First-principles data

| Formula | Space group | Case | Method | Result |
|---|---|---|---|---|
| LiLa2RuO6 | P21/c | - | HSE | calculated VBM–CBM gap 2.27 eV |
| NaBaHfNbO6 | #216 | - | DFT-LDA | calculated VBM–CBM gap 2.43 eV |
| MgPbS2 | #26 | - | SevenNet-l3i5 (machine-learned potential) | enthalpy of formation -0.91 eV atom⁻¹ |
| Ba8Sn3GeP8 | P1 | -2.4% biaxial strain in the (001) plane, other dimensions held | r²SCAN | hole eff. mass (directional harmonic avg.) 0.592 m₀; average of the two in-plane principal stresses (tension taken as positive) -2.540 GPa |
| Nb8Fe | #69 | - | MS0 | calculated VBM–CBM gap 0.00 eV |
| ZrMnZn3Hg | #160 | +2.4% [0001] uniaxial strain | HSE12s | net magnetization 0.59 Bohr magnetons per atom |
| Fe2Co5Ni5 | C2/m | -0.5% biaxial strain in the (010) plane | PET-OMat-S (machine-learned potential) | atomic volume 10.9 Å³ per atom |
| Zr2Nb2Cr6CoNi | #10 | same cell size and shape as Ta2Nb2Cr6CoNi | HSE | calculated VBM–CBM gap 0.00 eV |
| C22H25Br2NO2S2Ge | P-1 | - | RS-DDH | calculated VBM–CBM gap 3.45 eV |
| TiCu5As | #123 | same cell size and shape as TiNi5As | HSE | density of states N(E) averaged over approximately EF ± 0.2 eV 0.422 states/eV per atom |
| MoNi2Ag | #123 | same cell size and shape as MoNi2Zn | LAK | calculated VBM–CBM gap 0.00 eV |
| BaMnOsO6 | #149 | - | r2SCAN-L | net magnetization 0.56 Bohr magnetons per atom |